Y2Ge2O7 (C2/m); evGW0@r2SCAN; calculated band gap 6.81 eV
rock-salt MgSe (Fm-3m), +1.8% shear strain between [110] and [001]; GLLB-SC; calculated band gap 3.81 eV; vs observed: unstrained MgSe (zinc blende, F-43m): band gap = 4.05 eV (300 K)
TaLaO4 (I41/a, No. 88), +3.6% biaxial strain in the (001) plane; HSE06; calculated band gap 6.26 eV
CuAgCoTi (P4mm, No. 99), at 6 GPa; r2SCAN+rVV10; calculated band gap 0.00 eV
AlCuS2 (P63/mmc, No. 194), +1.2% uniaxial strain along [11-20]; r2SCAN; calculated band gap 1.73 eV; vs observed: unstrained AlCuS2 (chalcopyrite, I-42d): band gap = 3.5 eV
MgHg4S5 (R3m, No. 160); r2SCAN; calculated band gap 0.22 eV
CdLiTeI (R3m, No. 160), on the lattice of LiMgTeI; LDA; calculated band gap 1.56 eV
Al2ScInSb4 (I-4, No. 82), on the lattice of InGaAl2Sb4; HISS; calculated band gap 1.70 eV
Pd3Pt (Cmmm, No. 65); r2SCAN+D3(BJ)-ATM+SOC; calculated band gap 0.00 eV
AgCuLa2Mg2P4 (Cm, No. 8); PBEsol; calculated band gap 0.53 eV
SnIn2CdO6 (R3, No. 146), -1.5% uniaxial strain along [1-100]; r2SCAN; calculated band gap 1.62 eV
Au5V (P2/m, No. 10), +1.5% biaxial strain in the (001) plane; HSE06; calculated band gap 0.00 eV
Al3MgCa2 (R-3m, No. 166); HSE06; calculated band gap 0.00 eV
KF (P63/mmc); HSE06; calculated band gap 7.30 eV; vs observed: KF (rock-salt, Fm-3m): band gap = 11.0 eV (approximate)
InPd6Hf (P4/mmm, No. 123); HISS; calculated band gap 0.00 eV
Ba2CrSbO6 (Fm-3m); HISS; calculated band gap 4.08 eV